HZO (Pc, monoclinic), carbon substituting for oxygen adjacent to yttrium substituting for hafnium (C_O–Y_Hf), polar orthorhombic phase, Hf and Zr in alternate (001) planes, charge 0, spin 1/2, on the O site with 2 Hf and 2 Zr at a mean 2.19 Å, about C1 symmetry, nucleus: O with 2 Zr at 2.10 to 2.17 Å, 1 Hf at 2.18 Å and 1 Y at 2.23 Å, 2.89 Å from the atom with the most spin / HSE06 (remark: this charge is never the stable one) / net p spin on the atom (in its PAW sphere) 0.009 electrons
monoclinic hafnia (P21/c, monoclinic), titanium substituting for hafnium adjacent to zirconium substituting for hafnium (Ti_Hf–Zr_Hf), charge -2, spin 1, about C1 symmetry, nucleus: O with 1 Zr at 1.96 Å, 1 Hf at 2.05 Å and 1 Ti at 2.14 Å, 2.14 Å from the atom with the most spin / HSE06 / net p spin on the atom (in its PAW sphere) -0.004 electrons
β-gallium(III) oxide (C2/m, monoclinic), indium substituting for gallium adjacent to the gallium vacancy (In_Ga–V_Ga), charge -2, spin 1/2, on the Ga site with 4 O at a mean 1.84 Å and the Ga site with 6 O at a mean 2.00 Å, about Cs symmetry, nucleus: O with 4 Ga at 1.87 to 2.10 Å, 2.72 Å from the atom with the most spin, mean of 2 alike / HSE06 / net p spin on the atom (in its PAW sphere) 0.023 electrons
α-gallium(III) nitride, phosphorus substituting for nitrogen adjacent to beryllium in an interstitial position (P_N–Be_i), charge +1, spin 1/2, about Cs symmetry, nucleus: Be with 2 N at 1.73 Å, 1 P at 2.09 Å and 5 Ga at 2.23 to 2.42 Å, part of the defect and with the most spin / HSE06 (remark: this charge is never the stable one) / net p spin on the atom (in its PAW sphere) 0.122 electrons
c-indium(III) oxide, ruthenium substituting for indium (Ru_In), charge +1, spin 1, on the In site with 6 O at a mean 2.18 Å, about Ci symmetry, nucleus: O with 1 Ru at 1.97 Å and 3 In at 2.22 to 2.30 Å, 1.97 Å from the atom with the most spin, mean of 2 alike / HSE06 / net p spin on the atom (in its PAW sphere) 0.064 electrons
periclase (magnesia), boron substituting for magnesium adjacent to lithium substituting for magnesium (B_Mg–Li_Mg), charge +1, spin 1/2, about Cs symmetry, nucleus: O with 5 Mg at 2.01 to 2.06 Å, 3.07 Å from the atom with the most spin, mean of 2 alike / HSE06 (remark: HSE06, which gave the structure, may spread the hole too far) / net p spin on the atom (in its PAW sphere) 0.031 electrons
beta-silicon nitride (P63/m, hexagonal), boron substituting for silicon adjacent to hafnium substituting for silicon (B_Si–Hf_Si), charge 0, spin 1/2, about Cs symmetry, nucleus: N with 1 B at 1.59 Å, 1 Si at 1.76 Å and 1 Hf at 2.04 Å, with the most spin / HSE06 / net p spin on the atom (in its PAW sphere) 0.470 electrons
monoclinic zirconium dioxide (P21/c, monoclinic), osmium substituting for zirconium (Os_Zr), charge +2, spin 1, about C1 symmetry, nucleus: O with 1 Os at 2.02 Å and 3 Zr at 2.24 to 2.39 Å, 2.02 Å from the atom with the most spin / HSE06 / net p spin on the atom (in its PAW sphere) 0.057 electrons
quartz (silicon dioxide) (P3221, trigonal), gallium substituting for silicon adjacent to phosphorus substituting for silicon (Ga_Si–P_Si), charge +1, spin 1/2, about C1 symmetry, nucleus: O with 2 Si at 1.59 to 1.64 Å, 2.59 Å from the atom with the most spin / HSE06 (remark: HSE06, which gave the structure, may spread the hole too far) / net p spin on the atom (in its PAW sphere) 0.033 electrons
wurtzite aluminum nitride, carbon substituting for nitrogen adjacent to calcium substituting for aluminum (C_N–Ca_Al), charge +1, spin 1/2, about Cs symmetry, nucleus: N with 4 Al at 1.87 to 1.90 Å, 5.18 Å from the atom with the most spin / HSE06 (remark: this charge is never the stable one) / net p spin on the atom (in its PAW sphere) -0.034 electrons
cubic boron nitride, beryllium substituting for boron adjacent to magnesium substituting for boron (Be_B–Mg_B), charge -1, spin 1/2, about Cs symmetry, nucleus: N with 2 B at 1.49 Å, 1 Be at 1.64 Å and 1 Mg at 1.85 Å, with the most spin / HSE06 / net p spin on the atom (in its PAW sphere) 0.413 electrons
sinoite (disilicon dinitride oxide), boron substituting for silicon adjacent to carbon substituting for nitrogen (B_Si–C_N), charge -1, spin 1/2, about C1 symmetry, nucleus: O with 2 Si at 1.62 to 1.64 Å, 2.8 Å from the atom with the most spin / HSE06 / net p spin on the atom (in its PAW sphere) 0.012 electrons
wurtzite zinc(II) oxide (P63mc, hexagonal), osmium substituting for zinc (Os_Zn), charge +3, spin 1/2, about Cs symmetry, nucleus: O with 1 Os at 1.79 Å and 2 Zn at 2.16 Å, 1.79 Å from the atom with the most spin / HSE06 / net p spin on the atom (in its PAW sphere) 0.102 electrons
alpha-Al2O3 (R-3c), Ca on Al's site next to N on O's site, charge +1, spin 1/2, about C1 symmetry, nucleus: O with 3 Al at 1.85 to 2.13 Å, 2.18 Å from the atom with the most spin / HSE06 (remark: this charge is never the stable one) / net p spin on the atom (in its PAW sphere) 0.217 electrons
rutile stannic oxide (P42/mnm, tetragonal), mercury substituting for tin (Hg_Sn), charge 0, spin 1, about D2h symmetry, nucleus: O with 3 Sn at 2.06 to 2.07 Å, 4.68 Å from the atom with the most spin, mean of 2 alike / HSE06 / net p spin on the atom (in its PAW sphere) 0.023 electrons
bixbyite yttria, hafnium substituting for yttrium adjacent to nitrogen substituting for oxygen (Hf_Y–N_O), charge -1, spin 1/2, on the Y site with 6 O at a mean 2.28 Å, about C1 symmetry, nucleus: O with 4 Y at 2.22 to 2.29 Å, 4.16 Å from the atom with the most spin / HSE06 / net p spin on the atom (in its PAW sphere) 0.013 electrons